| crystal | case | functional | remark | calculated band gap [eV] |
|---|---|---|---|---|
| an antiparallel bilayer of CdCl2 on GaSe in AbbA CbA stacking | sites lettered from the bottom, anions in capitals, strained to a common lattice | r2SCAN+rVV10 | not checked against measurements | 2.2 |